First-principles data

rev-vdW-DF2 gives a (001)-oriented surface of Rh2WO6 in No. 136 (18.0 Å thick layer) (remark: doubtful: it includes the strain energy of another functional's geometry) a surface energy of 1.69 J/m².
r2SCAN predicts that the (110) surface of TaPd in P4/nmm (9.3 Å film) has a surface energy of 2.28 J/m².
PBEsol gives a (010)-oriented surface of BaCaSi in No. 62 (12.5 Å thick layer) a surface energy of 0.73 J/m².
r2SCAN predicts that a (110)-oriented surface of MnCo4Pd in No. 10 (6.6 Å thick layer) has a surface energy of 2.08 J/m².